Zr3HfCN3 (P4mm) was studied in MACE-MPA-0 (machine-learned potential), where its lowest optical phonon frequency at Γ (imaginary shown as negative) equals 101.8 cm^-1. Within HSE06+D3, HgI2 (Cmc21) (at 1 GPa) is found to have a lowest optical phonon frequency at Γ (imaginary shown as negative) of 10.20 cm^-1. FrK4Br5 (Immm) was studied in PBEsol, where its lowest optical phonon frequency at Γ (imaginary shown as negative) equals 23.38 cm^-1, its average ε∞ equals 2.656 and its long-wavelength index of refraction (isotropic average) equals 1.630. Within PBEsol, CaYAsS (R3m) is found to have a lowest optical phonon frequency at Γ (imaginary shown as negative) of 141.0 cm^-1. Within HSE06, intermetallic MoCuZn (P4mm) is found to have a lowest optical phonon frequency at Γ (imaginary shown as negative) of 70.37 cm^-1. intermetallic HfOsCoGa (F4̄3m) (lattice fixed to that of HfFeCoGa) was studied in r2SCAN, where its lowest optical phonon frequency at Γ (imaginary shown as negative) equals 215.4 cm^-1. Within HISS, Ba₂SeH₂ (I4/mmm) (under biaxial strain of +0.5% in the (100) plane) is found to have a lowest optical phonon frequency at Γ (imaginary shown as negative) of 72.41 cm^-1. Rb2PdS2 (Immm) (on the lattice of K2PdS2) was studied in r2SCAN+D3(BJ), where its lowest optical phonon frequency at Γ (imaginary shown as negative) equals 63.15 cm^-1, its average ε∞ equals 5.379 and its long-wavelength index of refraction (isotropic average) equals 2.319. Within HSE06, CaLaPt2As2 (P-3m1) is found to have a lowest optical phonon frequency at Γ (imaginary shown as negative) of 50.66 cm^-1. β-BeO (under uniaxial strain of -2% in the [110] direction) was studied in LDA, where its lowest optical phonon frequency at Γ (imaginary shown as negative) equals 175.8 cm^-1. NaScH₄ (sodium scandium hydride) (Cmcm) was studied in r2SCAN+D3(BJ), where its lowest optical phonon frequency at Γ (imaginary shown as negative) equals -423.9 cm^-1, its average ε∞ equals 4.448 and its long-wavelength index of refraction (isotropic average) equals 2.109. intermetallic WIrTiAl (F4̄3m) was studied in MACE-MPA-0 (machine-learned potential), where its lowest optical phonon frequency at Γ (imaginary shown as negative) equals 87.29 cm^-1. VO₂ (vanadium oxide) (Fm3̄m) was studied in LDA+U, where its lowest optical phonon frequency at Γ (imaginary shown as negative) equals 274.7 cm^-1. Mg2ZnHg3Se3Te3 (Cm) was studied in HSE06, where its lowest optical phonon frequency at Γ (imaginary shown as negative) equals 29.31 cm^-1. Within PET-OMat-S (machine-learned potential), Zn₄SeS₂Te (Cm) (under uniaxial strain of +1.2% in the [100] direction) is found to have a lowest optical phonon frequency at Γ (imaginary shown as negative) of 44.67 cm^-1. ordered SnS₀.₆Se₀.₄ (R3̄m) was studied in PET-MAD-S 1.6 (machine-learned potential), where its lowest optical phonon frequency at Γ (imaginary shown as negative) equals -57.68 cm^-1.